HSE06 gives a thin (101)-oriented layer of PtGaSi (~10 Å thick, indexed on the ordered crystal's axes, outermost Ga replaced by Sn) (remark: doubtful) a workfunction of 4.51 eV.

PBEsol gives a (001) film of Au4Ag3In2 (about 8 Å thick (on the ordered crystal's own axes), with Cu for the outermost Ag) (remark: doubtful) a workfunction of 4.30 eV.